compound; system; theory; remark; distance from Br to the nearest host atom [Å]; coordination number of Br
additional Br atom in a-Ti35Si22N43; mean of the values at each cell's most stable position; r2SCAN meta-GGA; "a most stable site has a host atom moved to another place, and a lower one may have been missed; a learned potential made the glass"; 2.57; 4.7